{"formula": "AlGaSb2", "sg": "P-4m2", "xc": "r2SCAN+D3(BJ)", "largest normal-mode wavenumber at the simulation cell's Brillouin-zone center [cm^-1]": 334.8, "alloy formation enthalpy from the F-43m parent compounds GaSb and AlSb [meV/atom]": 4.400}
{"formula": "Na2GeO3", "sg": "Cmc21", "xc": "GGA-PBEsol", "largest normal-mode wavenumber at the simulation cell's Brillouin-zone center [cm^-1]": 773.8}
{"formula": "Al2GaBNP3", "sg": "Amm2", "xc": "GGA-PBEsol", "largest normal-mode wavenumber at the simulation cell's Brillouin-zone center [cm^-1]": 719.7, "alloy formation enthalpy from the Amm2 parent compounds Ga3BNP3 and Al3BNP3 [meV/atom]": 24.75}
{"formula": "MgCdTe2", "sg": "P3m1", "xc": "GGA-PBEsol", "largest normal-mode wavenumber at the simulation cell's Brillouin-zone center [cm^-1]": 246.1}
{"formula": "La3AlGa2O9", "sg": "P-3m1", "xc": "SevenNet-l3i5 (machine-learned potential)", "largest normal-mode wavenumber at the simulation cell's Brillouin-zone center [cm^-1]": 748.2}
{"formula": "cubic AlP", "xc": "PBEsol+D3", "largest normal-mode wavenumber at the simulation cell's Brillouin-zone center [cm^-1]": 448.9}
{"formula": "fluorite MgF2", "sg": "Fm-3m", "xc": "MACE-MPA-0 (machine-learned potential)", "largest normal-mode wavenumber at the simulation cell's Brillouin-zone center [cm^-1]": 459.4}
{"formula": "Al3BN4", "sg": "P-43m", "xc": "GGA-PBEsol", "largest normal-mode wavenumber at the simulation cell's Brillouin-zone center [cm^-1]": 759.2, "alloy formation enthalpy from the F-43m parent compounds BN and AlN [meV/atom]": 216.0}
{"formula": "Mg2SnGe5O8", "sg": "Pm", "xc": "SevenNet-l3i5 (machine-learned potential)", "largest normal-mode wavenumber at the simulation cell's Brillouin-zone center [cm^-1]": 541.3}
{"formula": "Al3InN4", "sg": "Pmmm", "xc": "GGA-PBEsol", "largest normal-mode wavenumber at the simulation cell's Brillouin-zone center [cm^-1]": 725.9}
{"formula": "AlSb", "sg": "I-4m2", "xc": "PBE+D3(BJ)-ATM", "largest normal-mode wavenumber at the simulation cell's Brillouin-zone center [cm^-1]": 339.5}
{"formula": "BaEuTi2O6", "sg": "I-42m", "xc": "MACE-MPA-0 (machine-learned potential)", "largest normal-mode wavenumber at the simulation cell's Brillouin-zone center [cm^-1]": 730.8}
{"formula": "diamond-cubic Ge", "xc": "r²SCAN", "largest normal-mode wavenumber at the simulation cell's Brillouin-zone center [cm^-1]": 300.6}
{"formula": "zinc-blende GaSb", "xc": "GGA-PBE", "largest normal-mode wavenumber at the simulation cell's Brillouin-zone center [cm^-1]": 206.0}
{"formula": "La2AlGaO6", "sg": "R-3", "xc": "GGA-PBEsol", "largest normal-mode wavenumber at the simulation cell's Brillouin-zone center [cm^-1]": 729.1}
{"formula": "Ta2NbVO10", "sg": "Pm", "xc": "MACE-MPA-0 (machine-learned potential)", "largest normal-mode wavenumber at the simulation cell's Brillouin-zone center [cm^-1]": 951.9}
{"formula": "In2H2Cl3F", "sg": "Fmmm", "xc": "GGA-PBEsol", "largest normal-mode wavenumber at the simulation cell's Brillouin-zone center [cm^-1]": 1563}
{"formula": "Ba2Pb2Hf2ZrTiO12", "sg": "Fmmm", "xc": "SevenNet-l3i5+D3(BJ) (machine-learned potential)", "largest normal-mode wavenumber at the simulation cell's Brillouin-zone center [cm^-1]": 807.2}
{"formula": "ThOS", "sg": "P4/nmm", "xc": "r²SCAN", "largest normal-mode wavenumber at the simulation cell's Brillouin-zone center [cm^-1]": 515.6}
{"formula": "CuAu-ordered GaAlAs2", "xc": "DFT-LDA", "largest normal-mode wavenumber at the simulation cell's Brillouin-zone center [cm^-1]": 376.3}
{"formula": "AlIn3P2AsSb", "sg": "Pm", "xc": "r²SCAN", "largest normal-mode wavenumber at the simulation cell's Brillouin-zone center [cm^-1]": 368.7, "alloy formation enthalpy from the Pm parent compounds In4P2AsSb and Al4P2AsSb [meV/atom]": 20.28}
{"formula": "ScAlN2", "sg": "P4/mmm", "xc": "MACE-MPA-0+D3(BJ) (machine-learned potential)", "largest normal-mode wavenumber at the simulation cell's Brillouin-zone center [cm^-1]": 578.9, "alloy formation enthalpy from the Fm-3m parent compounds ScN and AlN [meV/atom]": 212.1}
{"formula": "NaBiO2", "sg": "I41/amd", "xc": "MACE-MPA-0 (machine-learned potential)", "largest normal-mode wavenumber at the simulation cell's Brillouin-zone center [cm^-1]": 319.1}
{"formula": "Cd2HgSe2S", "sg": "P3m1", "xc": "GGA-PBEsol", "largest normal-mode wavenumber at the simulation cell's Brillouin-zone center [cm^-1]": 280.2, "alloy formation enthalpy from the P3m1 parent compounds Cd2HgS3 and Cd2HgSe3 [meV/atom]": -0.864}
{"formula": "Al2SbAs", "sg": "P-4m2", "xc": "TPSS", "largest normal-mode wavenumber at the simulation cell's Brillouin-zone center [cm^-1]": 365.6, "alloy formation enthalpy from the F-43m parent compounds AlAs and AlSb [meV/atom]": 35.95}
{"formula": "Ba2CaNBi", "sg": "P4/mmm", "xc": "GGA-PBEsol", "largest normal-mode wavenumber at the simulation cell's Brillouin-zone center [cm^-1]": 181.7}
{"formula": "AcOBr", "sg": "P4/nmm", "xc": "r²SCAN", "largest normal-mode wavenumber at the simulation cell's Brillouin-zone center [cm^-1]": 478.6}
{"formula": "SiSeS", "case": "isolated sheet", "xc": "r²SCAN", "largest normal-mode wavenumber at the simulation cell's Brillouin-zone center [cm^-1]": 581.7, "enthalpy of mixing from the two-dimensional end members SiS2 and SiSe2 of the same structure type [meV/atom]": 3.877}
{"formula": "In2AsP", "sg": "P-4m2", "xc": "PBE+D3(BJ)", "largest normal-mode wavenumber at the simulation cell's Brillouin-zone center [cm^-1]": 305.8, "alloy formation enthalpy from the F-43m parent compounds InP and InAs [meV/atom]": 6.826}
{"formula": "zinc-blende ZnSe", "xc": "AM05", "largest normal-mode wavenumber at the simulation cell's Brillouin-zone center [cm^-1]": 211.8}
{"formula": "Tl4In4I3ClBr4", "sg": "I4mm", "xc": "MACE-MPA-0 (machine-learned potential)", "largest normal-mode wavenumber at the simulation cell's Brillouin-zone center [cm^-1]": 102.1}
{"formula": "YGa3O6", "sg": "R3", "xc": "GGA-PBEsol", "largest normal-mode wavenumber at the simulation cell's Brillouin-zone center [cm^-1]": 656.9, "alloy formation enthalpy from the R-3c parent compounds Y2O3 and Ga2O3 [meV/atom]": 43.71}